Computed values

Within r2SCAN+rVV10, P42/nmc-phase HfO$_{2}$ (tetragonal) (pinned to the (001) surface mesh of the polar phase at -3% biaxial strain, own lowest-energy film orientation) is found to have a Hf effective coordination number of 6.5, a mean bond length at Hf sites of 2.120 Å, an O effective coordination number of 3.3 and a mean bond length at O sites of 2.120 Å.